First-principles data

Calculations on monoclinic Sr2CuWO6 (strontium copper tungsten oxide) [C2/m, no. 12] with r²SCAN yield a net magnetic moment of 0.10 μB per atom.